Task: estimate the r²SCAN+SOC result for a neutral Y-site vacancy in In6LaY2 [P6/mmm] (27-atom cell, μi = μi(pure element)) (remark: doubtful: it includes the strain energy of another functional's geometry).
Answer: defect formation energy 2.36 eV

Q: What does HSE06 give for a neutral Y-on-Rh antisite in Y5Rh2Pd [Fmmm] (32-atom cell)?
A: The density of states within about 0.4 eV of the Fermi level is 0.787 states/eV per atom.

Task: estimate the PBEsol result for the (010) surface of HgZn2Te3 [Cc] (6.6 Å film).
Answer: electron affinity 3.75 eV

Q: What does r²SCAN+rVV10 give for the Al4CoCu3 (110) surface [P4/mmm] (6.2-Å-thick slab)?
A: The net moment is 0.11 μB per atom.

Q: What does r2SCAN give for the Ni2RhTe6 (10-10) surface [P-31m] (11.6-Å-thick slab) (remark: doubtful: the cells may differ in a second way, such as a distortion that only some of them made, so their differences needn't come from the stated change)?
A: The work function is 5.02 eV.

Q: What does r2SCAN give for the FePt2 (10-10) surface [P6_3/mmc] (14.9-Å-thick slab)?
A: The surface energy is 1.78 J/m².

Q: What does r²SCAN+SOC give for Zr substituting for Ca in CaYPd6 [P4/mmm] (1 in 4)?
A: The density of states within about 0.4 eV of the Fermi level is 0.634 states/eV per atom.

Task: estimate the MS1 result for a neutral Al-site vacancy (site 5 of 5) in ordered AlAs0.4Sb0.6 [Cm] (70-atom cell, μi = μi(pure element)) (remark: doubtful: it includes the strain energy of another functional's geometry).
Answer: defect formation energy 3.38 eV

Q: What does HSE06 give for LaBi3In4O12 [Pm]?
A: The volume is 13.8 Å³ per atom.

Q: What does PET-OMAD-S (machine-learned potential) give for OsRuZr8 [P-1]?
A: The shear modulus (Hill average) is 42.46 GPa, the Young's modulus (Hill average) is 112.1 GPa, the highest zone-centre vibration of the computed cell is 209.8 cm⁻¹, the energy of mixing from Zr4Ru and Zr4Os in the I4/m structure is -0.652 meV/atom, the Poisson's ratio (Hill average) is 0.320 and the longitudinal speed of sound in a polycrystal is 4.348 km/s.

Task: estimate the HSE06 result for AsSnTe3 [R3m] (remark: doubtful: it includes the strain energy of another functional's geometry).
Answer: energy of formation -0.06 eV per atom

Task: estimate the r2SCAN result for Ge substituting for P (site 3 of 10) in SrSi7P10 [P1] (1 in 20).
Answer: substitution energy 1.50 eV

Task: estimate the PET-MAD-S 1.6 (machine-learned potential) result for a Cl-on-Se substitution (site 3 of 7) in Mo3Se7TeTi [P1] (site fraction 1/14) (remark: doubtful: it includes the strain energy of another functional's geometry).
Answer: substitution energy 0.24 eV

Q: What does HSE06 give for the BiBr6HgRb (11-20) surface [P312] (11.0-Å-thick slab)?
A: The electron affinity is 3.50 eV.

Task: estimate the r²SCAN+SOC result for a Ge-on-Sb substitution in Cu3S4Sb [Pmn2_1] (site fraction 1/4) (remark: doubtful: it includes the strain energy of another functional's geometry).
Answer: substitution energy -1.05 eV

Q: What does HSE06 give for the (110) surface of V3PdCu [I4mm] (6.4 Å film)?
A: The calculated band gap is 0.00 eV.

Q: What does HSE06 give for TlAsSe3 [P21]?
A: The mean electron mass is 0.26 electron masses.

Task: estimate the r2SCAN result for the Hf2Si2Ti (100) surface [P4/mbm] (10.1-Å-thick slab).
Answer: calculated band gap 0.00 eV

Q: What does BEEF-vdW give for an Al-on-vanadium substitution in MgO10P2V2 [C2/m] (site fraction 1/6)?
A: The calculated gap between filled and empty levels is 0.094 eV.

Q: What does PBEsol give for a Hf-on-Ta substitution in Cu4PdTa [F-43m] (site fraction 1/4) (remark: doubtful: the average over energy may be far from the value at the Fermi level itself, and can even change the other way)?
A: The density of states within about 0.4 eV of the Fermi level is 0.467 states/eV per atom.

Q: What does DSH give for monoclinic InO4V [C2/m]?
A: The calculated widest gap near the Fermi level is 6.163 eV and the calculated gap between filled and empty levels is 6.163 eV.

Task: estimate the PBEsol result for the (010) surface of GaO [Immm] (7.9 Å film).
Answer: ionization potential 5.46 eV

Task: estimate the HSE12 result for LaYMg6 [P4/mmm].
Answer: elastic constant C33 58.37 GPa, elastic constant C44 41.47 GPa, Poisson's ratio (Hill average) 0.217, longitudinal speed of sound in a polycrystal 5.040 km/s, transverse speed of sound in a polycrystal 3.029 km/s and elastic Debye temperature 339.1 K

Task: estimate the PET-OMat-S (machine-learned potential) result for AuIrSr4 [P4/mmm].
Answer: shear modulus (Hill average) 13.84 GPa, Young's modulus (Hill average) 36.13 GPa, elastic constant C11 50.19 GPa, elastic constant C12 31.12 GPa, elastic constant C13 13.50 GPa and elastic constant C33 62.12 GPa

Task: estimate the HSE06 result for Mg2O4Si [P-3m1].
Answer: calculated widest gap near the Fermi level 6.714 eV and calculated gap between filled and empty levels 6.714 eV
Measurements on Mg2O4Si (forsterite, Pnma) find a band gap of 8.8 eV.

Q: What does TASK give for CsKSe4Tl2 [I422] (remark: doubtful)?
A: The mean electron mass is 0.54 electron masses.

Q: What does PBEsol give for Cd4Si3GeP4As4 [P1]?
A: The energy of formation is -0.12 eV per atom.

Task: estimate the r2SCAN result for a neutral Mo-site vacancy in Cr4IrMo [F-43m] (periodic cell with 24 atoms).
Answer: mean outward shift of the defect site's first shell of neighbours -0.021 Å and largest shift of a host atom 0.030 Å

Task: estimate the LDA result for neutral H at an interstitial site in Hf3NbV8 [Cm] (periodic cell with 36 atoms) (remark: doubtful: the cells may differ in a second way, such as a distortion that only some of them made, so their differences needn't come from the stated change).
Answer: density of states within about 0.4 eV of the Fermi level 1.513 states/eV per atom

Task: estimate the HSE06 result for Ag2Si2Zn [C2/m].
Answer: density of states within about 0.4 eV of the Fermi level 0.266 states/eV per atom

Task: estimate the r²SCAN+SOC result for the Br6Cs2Ta (110) surface [Fm-3m] (7.5-Å-thick slab).
Answer: work function 3.81 eV

Q: What does PBEsol give for a neutral Nb-site vacancy in half-Heusler CoGeNb (48-atom cell, μi = μi(pure element))?
A: The defect formation energy is 4.64 eV.